First-principles data

crystal	symmetry	method	surface formation energy [J/m^2]
Co2InGe(110) slab	No. 225	r²SCAN	0.9